First-principles data

## Au2Ga3 (space group P63/mmc)
r²SCAN, with independent particles results
film k at 193 nm: 1.71
film RI at 193 nm: 1.02
thickness giving an optical density (OD) of 3 at a wavelength of 193 nm: 66 nm